When Mg3Pd4Zn2 (P-3m1) is calculated with PET-MAD-S 1.6 (machine-learned potential), the C44 is 32.55 GPa, the Poisson's ratio ν_H in the Hill approximation is 0.358, the longitudinal sound velocity v_l (polycrystalline) is 4.280 km s⁻¹, the transverse elastic wave velocity in the polycrystal is 2.014 km s⁻¹ and the elastic Debye temperature θ_D is 272.2 K.
We ran r2SCAN+rVV10 on cubic Pt3Zr and found that its electronic density of states near the Fermi level (within about 0.2 eV) is 0.144 states/eV per atom.
We ran HSE on Ag2K2S4Th (C2/m) and found that its average volume per atom is 25.5 Å³ per atom.
We ran LDA on Ge6S3SnTe4 (Cm) and found that its E_form is -0.16 eV/atom.